Calculated properties

At the B2GP-PLYP-D3(BJ)//ωB97X-D3(BJ) level, the gas-phase dissociative electron attachment e⁻ + AlCl3(NMe3) → AlCl3⁻ + NMe3 (remark: not checked against measurements) shows a thermodynamic threshold energy at 0 K of 0.61 eV.
According to B2GP-PLYP-D3(BJ)//ωB97X-D3(BJ), the gas-phase dissociative electron attachment e⁻ + Zn(acac) → Zn + acac⁻ (acac: acetylacetonato) (remark: not checked against measurements) has a thermodynamic threshold energy at 0 K of -0.99 eV.
According to B2GP-PLYP-D3(BJ)//ωB97X-D3(BJ), dissociative electron attachment to gas-phase CrOCl3 yielding Cl⁻ and CrOCl2 (remark: not checked against measurements; spin-contaminated) has a thermodynamic threshold energy at 0 K of -1.63 eV.
According to B2GP-PLYP-D3(BJ)//ωB97X-D3(BJ), the gas-phase dissociative ionization e⁻ + ZrF4(py) → ZrF4 + pyridine⁺ + 2 e⁻ (py: pyridine) (remark: not checked against measurements) has a thermodynamic threshold energy at 0 K of 10.27 eV.
According to B2GP-PLYP-D3(BJ)//ωB97X-D3(BJ), the gas-phase dissociative ionization e⁻ + GaMeI → GaMe⁺ + I + 2 e⁻ (remark: not checked against measurements) has a thermodynamic threshold energy at 0 K of 9.54 eV.
According to PBE0-D3(BJ)//ωB97X-D3(BJ), the gas-phase ion-pair formation e⁻ + GeMe3Et → GeMe3⁺ + C2H5⁻ + e⁻ (remark: not checked against measurements) has a thermodynamic threshold energy at 0 K of 9.80 eV.
According to PBE0-D3(BJ)//ωB97X-D3(BJ), the gas-phase dissociative electron attachment e⁻ + SiMe2(NC4H8) → SiMe2⁻ + NC4H8 (ligand: pyrrolidino) (remark: not checked against measurements) has a thermodynamic threshold energy at 0 K of 2.38 eV.
At the ωB97M-V//ωB97X-D3(BJ) level, the gas-phase ion-pair formation e⁻ + InMe2(NHtBu) → InMe2⁻ + NHtBu⁺ (rearranged) + e⁻ (remark: not checked against measurements) shows a thermodynamic threshold energy at 0 K of 6.72 eV.
According to B2GP-PLYP-D3(BJ)//ωB97X-D3(BJ), the gas-phase dissociative electron attachment e⁻ + HfEt(NMe2)3 → Hf(NMe2)3⁻ + C2H5 (remark: not checked against measurements) has a thermodynamic threshold energy at 0 K of 3.01 eV.
According to ωB97M-V//ωB97X-D3(BJ), the gas-phase electron-impact dissociative ionization InClBr + e⁻ → Br⁺ + InCl + 2e⁻ (remark: not checked against measurements) has a thermodynamic threshold energy at 0 K of 13.03 eV.
According to B2GP-PLYP-D3(BJ)//ωB97X-D3(BJ), the gas-phase ion-pair formation e⁻ + SiCl2(thf) → SiCl2⁻ + THF⁺ + e⁻ (thf: tetrahydrofuran) (remark: not checked against measurements) has a thermodynamic threshold energy at 0 K of 9.00 eV.
At the r²SCAN-D4//ωB97X-D3(BJ) level, dissociative electron attachment to gas-phase SnOBr yielding O⁻ and SnBr (remark: not checked against measurements) shows a thermodynamic threshold energy at 0 K of 2.07 eV.
According to r²SCAN-D4//ωB97X-D3(BJ), the gas-phase ion-pair formation e⁻ + Pd(OH)2 → Pd(OH)⁺ + OH⁻ + e⁻ (remark: not checked against measurements) has a thermodynamic threshold energy at 0 K of 10.01 eV.
At the PBE0-D3(BJ)//ωB97X-D3(BJ) level, the capture of a free electron by vapor-phase GeCl3(NCO) with dissociation to GeCl3⁻ + NCO (remark: not checked against measurements) shows a thermodynamic threshold energy at 0 K of 0.06 eV.
According to PBE0-D3(BJ)//ωB97X-D3(BJ), electron-impact ion-pair formation from gas-phase YH2(NH2) giving YH(NH2)⁺ and H⁻ (remark: not checked against measurements) has a thermodynamic threshold energy at 0 K of 8.09 eV.
According to CCSD(T)//ωB97X-D3(BJ), the CF2⁺ + CH3 + 2e⁻ channel in electron ionization of gas-phase CH3CF2 (parent molecule: 1,1-difluoroethyl radical) (remark: not checked against measurements) has a thermodynamic threshold energy at 0 K of 13.88 eV.
At the PBE0-D3(BJ)//ωB97X-D3(BJ) level, the gas-phase dissociative electron attachment e⁻ + BMeI → BI⁻ + CH3 (remark: not checked against measurements) shows a thermodynamic threshold energy at 0 K of 2.51 eV.
At the ωB97M-V//ωB97X-D3(BJ) level, the gas-phase ion-pair formation e⁻ + WF5(NHtBu) → WF4(NHtBu)⁺ + F⁻ + e⁻ (remark: not checked against measurements) shows a thermodynamic threshold energy at 0 K of 8.88 eV.
According to B2GP-PLYP-D3(BJ)//ωB97X-D3(BJ), the gas-phase dissociative electron attachment e⁻ + SeH(vinyl) → Se(vinyl)⁻ + H (remark: not checked against measurements) has a thermodynamic threshold energy at 0 K of 0.98 eV.
According to ωB97M-V//ωB97X-D3(BJ), the gas-phase dissociative ionization e⁻ + MoO2Cl2(AsH3) → MoO2Cl(AsH3)⁺ + Cl + 2 e⁻ (remark: not checked against measurements) has a thermodynamic threshold energy at 0 K of 10.94 eV.
According to PBE0-D3(BJ)//ωB97X-D3(BJ), the gas-phase ion-pair formation e⁻ + Te2 → Te⁺ + Te⁻ + e⁻ (parent molecule: ditellurium) (remark: not checked against measurements) has a thermodynamic threshold energy at 0 K of 9.64 eV.
According to CCSD(T)//ωB97X-D3(BJ), electron-impact ion-pair formation from gas-phase NbFCl2 giving NbCl2⁺ and F⁻ (remark: not checked against measurements) has a thermodynamic threshold energy at 0 K of 10.59 eV.
At the B2GP-PLYP-D3(BJ)//ωB97X-D3(BJ) level, the gas-phase dissociative ionization e⁻ + Mn(CO)5 → Mn(CO)4 + CO⁺ + 2 e⁻ (remark: not checked against measurements; the double hybrid and the other functionals disagree; a ground state's spin is unsure; spin-contaminated) shows a thermodynamic threshold energy at 0 K of 16.80 eV.
According to CCSD(T)//ωB97X-D3(BJ), the electron-induced heterolytic cleavage CF3CH2OH → OCH2CF3⁺ + H⁻ with isomerization of the cation in the gas phase (parent molecule: 2,2,2-trifluoroethanol) (remark: not checked against measurements) has a thermodynamic threshold energy at 0 K of 11.62 eV.
At the PBE0-D3(BJ)//ωB97X-D3(BJ) level, electron-impact ion-pair formation from gas-phase GaF(NH2) giving Ga(NH2)⁺ and F⁻ (remark: not checked against measurements) shows a thermodynamic threshold energy at 0 K of 8.70 eV.
According to r²SCAN-D4//ωB97X-D3(BJ), the gas-phase electron–VO2F collision process yielding the VO2⁺ fragment ion, a neutral F atom and 2 free electrons (remark: not checked against measurements) has a thermodynamic threshold energy at 0 K of 14.42 eV.
At the PBE0-D3(BJ)//ωB97X-D3(BJ) level, the gas-phase dissociative electron attachment e⁻ + InEtCl → InEt⁻ + Cl (remark: not checked against measurements) shows a thermodynamic threshold energy at 0 K of 2.69 eV.
According to PBE0-D3(BJ)//ωB97X-D3(BJ), the gas-phase dissociative ionization e⁻ + Ir(CO)(NH3) → Ir(NH3)⁺ + CO + 2 e⁻ (remark: not checked against measurements) has a thermodynamic threshold energy at 0 K of 10.46 eV.
At the PBE0-D3(BJ)//ωB97X-D3(BJ) level, electron-impact ion-pair formation from gas-phase BCl2(NCO) giving BCl(NCO)⁺ and Cl⁻ (remark: not checked against measurements) shows a thermodynamic threshold energy at 0 K of 8.51 eV.
At the CCSD(T)//ωB97X-D3(BJ) level, the gas-phase dissociative ionization e⁻ + ZnEtBr → ZnBr + C2H5⁺ + 2 e⁻ (remark: not checked against measurements) shows a thermodynamic threshold energy at 0 K of 11.12 eV.
At the ωB97M-V//ωB97X-D3(BJ) level, the gas-phase ion-pair formation e⁻ + Hdmap → CH3CH(CH2)OH⁺ (rearranged) + NMe2⁻ + e⁻ (parent molecule: 1-dimethylamino-2-propanol) (remark: not checked against measurements) shows a thermodynamic threshold energy at 0 K of 8.62 eV.
According to CCSD(T)//ωB97X-D3(BJ), the gas-phase dissociative ionization e⁻ + RuMeCl2 → RuCl2⁺ + CH3 + 2 e⁻ (remark: not checked against measurements) has a thermodynamic threshold energy at 0 K of 11.69 eV.